Calculated properties

At the HSE06 level, Ca₆SeTe₄S in C2/m shows a computed band-gap energy of 2.33 eV.